First-principles data

When a Ga atom (bonded to 4 O; 3.04 Å from the defect) at an O vacancy holding two H (charge 0; as two H on metals; the missing O was bonded to 2 In and 1 Ga; nearest metals Ga at 1.9 Å, Ga at 2.7 Å, In at 2.9 Å, Ga at 3.2 Å and In at 3.3 Å) in indium gallium oxide (amorphous, 1 In per 2 Ga) is calculated with LAK on r2SCAN geometries (remark: such values missed their lab check; a learned potential made the glass), the C_Q (e²qQ/h) of ⁷¹Ga is -14.8 MHz.
When a Ga atom (bonded to 5 O; 2.42 Å from the defect) at interstitial H (charge -1; as a hydroxyl; nearest metals Ga at 2.4 Å, Ga at 2.6 Å, Ga at 2.7 Å, Zn at 3.0 Å and Ga at 3.2 Å) in gallium zinc oxide (amorphous, 5 Ga per 1 Zn) is calculated with LAK on r2SCAN geometries (remark: such values missed their lab check; a learned potential made the glass; metals trap two of the electrons), the C_Q (e²qQ/h) of ⁷¹Ga is -21.4 MHz.
When a Ga atom (bonded to 4 O; to 5 O without the defect; 2.31 Å from the defect) at an O vacancy (charge 0; the missing O was bonded to 3 Ga; nearest metals Ga at 1.4 Å, Ga at 1.7 Å, Ga at 2.3 Å, Ga at 3.3 Å and Ga at 3.4 Å) in amorphous Ga2O3 is calculated with LAK on r2SCAN geometries (remark: such values missed their lab check; a learned potential made the glass; includes a lasting rearrangement of the glass), the C_Q (e²qQ/h) of ⁷¹Ga is 33.1 MHz.
When a Ga atom (bonded to 5 O at 1.90 to 1.93 Å) in indium gallium oxide (amorphous, 1 In per 5 Ga) (defect-free, quenched sample 4) is calculated with r2SCAN with semicore states (remark: such values missed their lab check; a learned potential made the glass), the C_Q (e²qQ/h) of ⁷¹Ga is 22.1 MHz.